DFT results

The Ga solute atom at the (110) surface of cubic Mo [Im-3m, No. 229] (surface: vicinal (5 4 -1), unreconstructed, step direction: [1-11], terrace width: 11.5 Å, line density: 1 Ga per 8.1 Å of step, site: terrace center, top layer, substituting Mo) was studied in PBEsol, where its z − z(unrelaxed terrace) equals 0.17 Å and its closest Ga-Mo contact equals 2.75 Å.
Within PBEsol, atomic C_ads on the (111) face of cubic Al [Fm-3m, No. 225] (unreconstructed, with the B step (close-packed, with a triangular microfacet), on the vicinal (332) surface with terraces 13.1 Å wide, one C per 8.5 Å of step, with C in the terrace's middle, bonded to 3 Al of the terrace and 1 Al beneath the surface) is found to have a z − z(unrelaxed terrace) of 0.03 Å and a closest C-Al contact of 1.92 Å.
The In solute atom at the (111) surface of cubic Rh [Fm-3m, No. 225] (substitutional In in the topmost Rh layer midway between close-packed steps (type B, triangular microfacet), In–In spacing 8.0 Å in the step direction, unreconstructed vicinal (332) with 12.3 Å terraces) was studied in PBEsol, where its z − z(unrelaxed terrace) equals 0.39 Å and its closest In-Rh contact equals 2.75 Å.
The Co solute atom at the (111) surface of cubic Cu [Fm-3m, No. 225] (substitutional Co in the topmost Cu layer midway between close-packed steps (type B, triangular microfacet), Co–Co spacing 7.6 Å in the step direction, unreconstructed vicinal (332) with 11.7 Å terraces) was studied in PBEsol, where its z − z(unrelaxed terrace) equals -0.12 Å and its closest Co-Cu contact equals 2.45 Å.
Atomic P_ads on the (0001) face of hexagonal Ru [P6_3/mmc, No. 194] (unreconstructed stepped (01-19) slab, B-type steps (close-packed, triangular microfacet) alternating with A-type, terraces 10.5 Å wide on average, P adatom on an fcc site at the centre of the terrace, 3-fold coordinated by terrace Ru, 8.1 Å of step per adatom) was studied in PBEsol, where its z − z(unrelaxed terrace) equals 1.72 Å and its closest P-Ru contact equals 2.31 Å.
Within PBEsol, atomic C_ads on the (111) face of cubic Ir [Fm-3m, No. 225] (unreconstructed stepped (332) surface, 12.5 Å wide terraces, close-packed B steps with triangular microfacets, C adsorbed in hcp hollows at the terrace center every 8.1 Å parallel to the step, each bound to 3 terrace Ir) is found to have a z − z(unrelaxed terrace) of 1.03 Å and a closest C-Ir contact of 1.94 Å.